First-principles data

HSE06 predicts that cinnabar (mercury sulfide) has a theoretical bandgap of 2.21 eV. When it is measured, the band gap is 2.03 eV (α, direct). r2SCANh gives Ag12GaIr11S24 in P-3m1 a theoretical bandgap of 1.89 eV. HSE06 gives K2CdSnO4 in I-4 a theoretical bandgap of 3.15 eV. HSE06 predicts that CsBiTe2 in P-3m1, #164 has a theoretical bandgap of 1.38 eV. G0W0 with spin-orbit coupling gives CsLiO in R-3m, #166 a theoretical bandgap of 3.38 eV. r2SCAN gives TaPt3 in P6_3/mmc, #194 a theoretical bandgap of 0.00 eV. DD-RSH-CAM with spin-orbit coupling gives Cu2Ga2TeSe3 in C2, #5 a theoretical bandgap of 1.61 eV. HSE06 gives TlLa3O6 in Ia-3, #206 a theoretical bandgap of 2.33 eV. r2SCANh predicts that tetragonal zircon bismuth vanadate has a theoretical bandgap of 3.60 eV. r2SCAN+U gives vanadium pentoxide (V2O5) in P1, #1 (nonmagnetic calculation) a theoretical bandgap of 1.55 eV. Measurements on V2O5 (phase not stated) find an optical gap of 2.2 eV (undoped). HSE06 predicts that Ga3AlTa2Sb2O16 in P2, #3 has a theoretical bandgap of 4.38 eV. HSE06 predicts that Ga3AsS3 in Cm, #8 has a theoretical bandgap of 2.70 eV. HSE06 gives TlBa2W2ReO12 in C2/c, #15 a theoretical bandgap of 3.77 eV. r2SCAN+rVV10 gives Cs6Ag3BiTa2Te12 in C2/c, #15 a theoretical bandgap of 0.37 eV. r2SCAN+rVV10 gives CaMgCl4 in I4_1/a, #88 a theoretical bandgap of 6.08 eV. HSE06+D3 predicts that Mg3CdTe3S in R3m, #160 has a theoretical bandgap of 2.61 eV.